triclinic In1 Sb2 Te1 (space group P1̄) by LDA (remark: doubtful: it includes the strain energy of another functional's geometry) → formation energy per atom -0.11 eV/atom
tetragonal Si11 Sn3 (space group I4̄m2) by PET-OMat-S (machine-learned potential) → formation energy per atom 0.11 eV/atom
rhombohedral As4 Ga5 In2 P3 (space group R3m) by r²SCAN → formation energy per atom -0.42 eV/atom
trigonal Hf2 N5 Nb2 V1 (space group P3m1) by WC (remark: doubtful: it includes the strain energy of another functional's geometry) → formation energy per atom -1.36 eV/atom